ZnInGaO4 (indium gallium zinc oxide) in R3m, Ir_Zn defect, with the pure elements as reservoirs
functional: HSE06
remark: a hybrid suits this metal reservoir poorly; not checked against measurements
defect formation energy E^f for a mid-gap Fermi level: 3.06 eV
ground-state defect charge for EF − EV = Eg/2: 2 e
E_f(q = +3, EF = E_VBM): -1.35 eV
E_f(q = +2, EF = E_VBM): 0.02 eV
E_f(q = +1, EF = E_VBM): 1.98 eV